First-principles data

DFT-r2SCAN run on Cr in bcc Mo at the Σ = 3 symmetric tilt boundary, GB plane (112), rotation axis [1-10], 0.73 nm² per solute atom (remark: this method missed its lab check) finished: segregation energy at the preferred site with respect to the substitutional position in bulk Mo (negative = exothermic) = -0.04 eV